Computed values

formula & system & theory & remark & electron affinity (from the bulk band edge, mean of both faces) [eV] \\
\hline
a free-standing (001) film of 6 cation layers cut from tetragonal (P42/nmc) HfO2 & indexed on a 3.6 × 3.6 × 5.2 Å cell, at +3% biaxial strain, bare, held to its symmetry & r2SCAN+rVV10 & not checked against measurements; keeps its phase only while its symmetry is held; the k-mesh can miss a band edge & 3.33 \\
t-Hf$_{0.5}$Zr$_{0.5}$O$_{2}$ (001) slab in vacuum (P42/nmc, 3 cation layers) & indexed on a 3.6 × 3.6 × 5.2 Å cell, Hf and Zr in alternate planes, bare & r2SCAN+rVV10 & not checked against measurements; the k-mesh can miss a band edge & 3.18 \\
t-ZrO$_{2}$ (001) slab in vacuum (P42/nmc, 7 cation layers) & indexed on a 3.6 × 3.6 × 5.2 Å cell, bare & HSE06 on r2SCAN+rVV10 geometries & not checked against measurements; the k-mesh can miss a band edge & 3.17 \\